## underdense amorphous InGaZnO4 of density 5.24 g/cm³, O atom (bonded to 1 In and 3 Zn; 3.96 Å from the defect) at interstitial H (charge -1; as a hydroxyl; nearest metals Ga at 2.5 Å, Zn at 2.5 Å, In at 2.7 Å, Zn at 3.0 Å and In at 3.1 Å)
HSE06 on r²SCAN geometries results
remark: such values missed their lab check; a learned potential made the glass; it may ionize in a larger cell; metals trap two of the electrons, and in HSE06 such forms are almost never as stable as charge +1; includes a lasting rearrangement of the glass
quadrupole coupling C_Q of ¹⁷O: 1.29 MHz